According to PBE, NiRuGeSi [P1] (superlattice period 4 + 4) has an average nearest-neighbor distance around Ni (CN = 13) of 2.674 Å.